DFT results

interstitial H in amorphous In-Ga-Zn oxide (In:Ga:Zn = 3:1:1), 168-atom sample no. 7 by HISS + transition-state theory with r2SCAN prefactors (remark: a learned potential made the glass; the activation energy is too high, to judge by measurements) -> log10 of the defect's diffusivity in cm²/s (charge +1, at 100 °C) -17.3, log10 of the defect's diffusivity in cm²/s (charge +1, at 200 °C) -13.9, log10 of the defect's diffusivity in cm²/s (charge +1, at 300 °C) -11.7, log10 of the defect's diffusivity in cm²/s (charge +1, at 400 °C) -10.1
(2×2) adatom and rest-atom reconstruction of bare Si(111), Cl atom (in Cl3Si; bonded to Si; one of 3 alike) of reacted SiCl4 (split into Cl3Si (on Si) and Cl (on Si)), adsorbed at a surface density of 0.65 × 10¹⁴ per cm² by HSE06 ΔSCF on r2SCAN+rVV10 geometries (remark: not checked against measurements; the real surface's full reconstruction is left out; other products may be lower) -> core-level Cl 2p3/2 binding-energy shift (relative to Cl bonded to Si in gaseous SiCl4) -2.14 eV